We ran RPBE at r2SCAN's lattice on the V_Al–Si_Al complex in AlN (charge +1, C1 symmetry) (remark: the ground state's spin is unsure) and found that its shortest Si–N bond length at the defect is 1.736 Å.

When a Si atom (bonded to N and 3 C) of intact adsorbed SiMe3(NMe2) on bare (110) face of In₀.₅Ga₀.₅As (coverage 0.69 per nm²) is calculated with r2SCAN+rVV10 (remark: the alloy is an ordered stand-in), the silicon–nitrogen bond length is 1.82 Å, the minimum bond distance r_min(Si–C) is 1.86 Å, the max. Si-C bond distance is 1.87 Å and the height relative to the topmost heavy atom of the surface before adsorption is 3.2 Å.

We ran r2SCAN+rVV10 on a Si atom (bonded to N and 3 C; one of 2 alike) of intact adsorbed SiMe3(NHSiMe3) on fluorinated monoclinic HfO2(001), with 7.6 bridging F per nm² (coverage 0.95 per nm²) (remark: one of several forms of this termination; the surface is metastable, as it has a lower form) and found that its silicon–nitrogen bond length is 1.73 Å, its minimum bond distance r_min(Si–C) is 1.86 Å, its max. Si-C bond distance is 1.89 Å and its height relative to the topmost heavy atom of the surface before adsorption is 3.0 Å.

We ran DFT-r2SCAN on the V_Ga–Si_Ga complex in GaN (charge 0, C1 symmetry) (remark: the ground state's spin is unsure) and found that its shortest Si–N bond length at the defect is 1.696 Å and its total magnetic moment (spin contribution) is 2 Bohr magnetons.